Calculated properties

## trigonal In6As5Sb (space group P3m1), neutral vacant indium site (VIn) (site 1 of 6), 36-atom cell
PBEsol results
remark: doubtful: the moment doesn't fit the electron count, so bands are partly filled on this k-mesh
total spin moment per cell: 0.556 Bohr magnetons
max. atomic spin moment m_s: 0.084 Bohr magnetons

## hexagonal InGaSe2 (space group P-6m2), magnesium on the gallium site (MgGa), 1 in 8
vdW-DF2 results
remark: doubtful
total spin moment per cell: 0.000 Bohr magnetons
max. atomic spin moment m_s: 0.000 Bohr magnetons

## Sn2PtS4Se2, P substituting for Se in a sheet, 1 in 6
PBE results
total spin moment per cell: 1 Bohr magnetons
max. atomic spin moment m_s: 0.268 Bohr magnetons

## Al2SeS, arsenic on the selenium site (AsSe) in a sheet, 1 in 9
HSE06@PBE results
remark: doubtful
total spin moment per cell: 1 Bohr magnetons

## trigonal GeBi2Sb2Te7 (space group P-3m1), neutral antisite tellurium on the antimony sublattice (TeSb), 36-atom cell
r2SCAN+rVV10 results
remark: doubtful: the moment doesn't fit the electron count, so bands are partly filled on this k-mesh
total spin moment per cell: 0.556 Bohr magnetons
max. atomic spin moment m_s: 0.101 Bohr magnetons

## Ga3PAsSb (space group P3m1), Sn substituting for Sb, 1 in 4
HSEsol results
remark: doubtful
total spin moment per cell: 0.000 Bohr magnetons
max. atomic spin moment m_s: 0.000 Bohr magnetons

## YScAl2O6 (space group R3), Ge substituting for Sc, 1 in 4
r2SCAN results
total spin moment per cell: 1 Bohr magnetons
max. atomic spin moment m_s: 0.155 Bohr magnetons

## HfZrTi2O8 (space group P2), Nb substituting for Ti (site 2 of 2), 1 in 4
revPBE results
total spin moment per cell: 0.999 Bohr magnetons
max. atomic spin moment m_s: 0.357 Bohr magnetons

## tetragonal AlPO4 (space group I-4), germanium on the phosphorus site (GeP), 1 in 5
WC results
total spin moment per cell: 1 Bohr magnetons
max. atomic spin moment m_s: 0.109 Bohr magnetons

## wurtzite ZnSe, indium on the zinc site (InZn), 1 in 18
PBE results
remark: doubtful
total spin moment per cell: 0.325 Bohr magnetons
max. atomic spin moment m_s: 0.133 Bohr magnetons

## tetragonal W3MoO12 (space group P4), neutral vacant oxygen site (VO) (site 5 of 6), 32-atom cell
PBE results
total spin moment per cell: 0.000 Bohr magnetons
max. atomic spin moment m_s: 0.000 Bohr magnetons

## calcite-type NiCO3, nitrogen on the oxygen site (NO), 8.33% N
PBE results
remark: not the ground state
total spin moment per cell: 7 Bohr magnetons
max. atomic spin moment m_s: 1.607 Bohr magnetons

## GeSiCSn (space group P3m1), neutral Si vacancy (next to 1 C), 32-atom cell
LDA results
remark: doubtful
total spin moment per cell: 0.122 Bohr magnetons
max. atomic spin moment m_s: 0.243 Bohr magnetons

## α-quartz SiO2 (space group P3221), neutral vacant silicon site (VSi), 27-atom cell
PBE results
total spin moment per cell: 4 Bohr magnetons
max. atomic spin moment m_s: 0.752 Bohr magnetons

## trigonal MgCdHgSe3 (space group P3m1), neutral vacant magnesium site (VMg), 24-atom cell
revPBE results
remark: doubtful: the moment doesn't fit the electron count, so bands are partly filled on this k-mesh
total spin moment per cell: 0.792 Bohr magnetons
max. atomic spin moment m_s: 0.088 Bohr magnetons

## SnGeSi2O8 (space group Cmmm), Bi substituting for Ge, 1 in 4
PW91 results
remark: doubtful
total spin moment per cell: 0.918 Bohr magnetons

## orthorhombic MgZn3F8 (space group Immm), neutral vacant fluorine site (VF) (site 1 of 3), 36-atom cell
PBEsol results
remark: doubtful
total spin moment per cell: 0.111 Bohr magnetons
max. atomic spin moment m_s: 0.005 Bohr magnetons

## TiBr4 (space group C2/c), S substituting for Br (1-fold site), 12.5% S
LDA+U results
total spin moment per cell: 0.981 Bohr magnetons
max. atomic spin moment m_s: 0.235 Bohr magnetons

## trigonal Ba2SrSn3O9 (space group P-3m1), neutral vacant tin site (VSn) (site 1 of 2), 30-atom cell
LDA results
total spin moment per cell: 4 Bohr magnetons
max. atomic spin moment m_s: 0.568 Bohr magnetons

## monoclinic In5Ga2P7 (space group Cm), neutral vacant phosphorus site (VP) (site 1 of 4), 28-atom cell
PBE+D3(BJ) results
remark: doubtful: the moment doesn't fit the electron count, so bands are partly filled on this k-mesh
total spin moment per cell: 0.870 Bohr magnetons
max. atomic spin moment m_s: 0.074 Bohr magnetons

## YSc3In2N6 (space group Pmm2), neutral Sc vacancy (site 3 of 3), 24-atom cell
PBEsol results
remark: doubtful
total spin moment per cell: 0.415 Bohr magnetons
max. atomic spin moment m_s: 0.151 Bohr magnetons

## orthorhombic In4PAs2Sb (space group Pmm2), neutral vacant indium site (VIn) (next to 2 As and 2 P), 32-atom cell
WC results
remark: doubtful
total spin moment per cell: 0.142 Bohr magnetons
max. atomic spin moment m_s: 0.009 Bohr magnetons

## Na3OBr (space group Pm-3m), S substituting for Br, 25% S
PBEsol results
total spin moment per cell: 1 Bohr magnetons
max. atomic spin moment m_s: 0.283 Bohr magnetons

## orthorhombic Sn3GeSi2N8 (space group Imm2), neutral vacant tin site (VSn) (6-fold site), 28-atom cell
LDA results
remark: doubtful: the moment doesn't fit the electron count, so bands are partly filled on this k-mesh
total spin moment per cell: 3.876 Bohr magnetons
max. atomic spin moment m_s: 0.218 Bohr magnetons

## rhombohedral CrF3 (space group R-3c), cobalt on the chromium site (CoCr), 1 in 8
PW91 results
remark: doubtful: the moment doesn't fit the electron count, so bands are partly filled on this k-mesh
total spin moment per cell: 23.79 Bohr magnetons
max. atomic spin moment m_s: 2.804 Bohr magnetons

## trigonal Cd3Se2Te (space group P3m1), antimony on the selenium site (SbSe) (site 1 of 4), 25% Sb
PW91 results
remark: doubtful
total spin moment per cell: 0.168 Bohr magnetons
max. atomic spin moment m_s: 0.060 Bohr magnetons

## pyrochlore Cd2Ta2O7, neutral vacant tantalum site (VTa), 44-atom cell
PBEsol results
remark: doubtful
total spin moment per cell: 3.04 Bohr magnetons

## orthorhombic HfGe3O8 (space group Cmmm), nitrogen on the oxygen site (NO) (site 1 of 3), 12.5% N
LDA results
total spin moment per cell: 1 Bohr magnetons
max. atomic spin moment m_s: 0.748 Bohr magnetons

## LiNbO3-type ZnGeO3, neutral vacant zinc site (VZn), 40-atom cell
PBEsol results
remark: doubtful: the moment doesn't fit the electron count, so bands are partly filled on this k-mesh
total spin moment per cell: 1.767 Bohr magnetons
max. atomic spin moment m_s: 0.139 Bohr magnetons

## monoclinic GaAl3As2SbP (space group Pm), neutral native arsenic interstitial (As(i)), 32-atom cell
r2SCAN results
remark: doubtful
total spin moment per cell: 0.333 Bohr magnetons
max. atomic spin moment m_s: 0.093 Bohr magnetons

## tetragonal CuCoAl2 (space group P4/mmm), neutral antisite cobalt on the aluminum sublattice (CoAl), 32-atom cell
LDA results
remark: doubtful
total spin moment per cell: 1.619 Bohr magnetons

## hexagonal BN (space group P-6m2), neutral vacant nitrogen site (VN) (site 2 of 2), 48-atom cell
LDA results
remark: doubtful: the moment doesn't fit the electron count, so bands are partly filled on this k-mesh
total spin moment per cell: 0.756 Bohr magnetons
max. atomic spin moment m_s: 0.031 Bohr magnetons